We ran r2SCAN meta-GGA on RbIr2As2 in I4/mmm and found that its net moment is 0.0 μB/atom.